MoMnP$_{2}$ [P$\bar{3}$m1] by revPBE (remark: doubtful: it includes the strain energy of another functional's geometry) → E$_{form}$ -0.5 eV atom⁻¹